TiCo6Ge6 (titanium cobalt germanide) in P6/mmm, No. 191, (10-11) slab, film thickness 3.8 Å by LDA → WF 4.58 eV
WSiGe (0 1 0) in Cmmm, No. 65, film thickness 11.9 Å by RPBE → WF 4.27 eV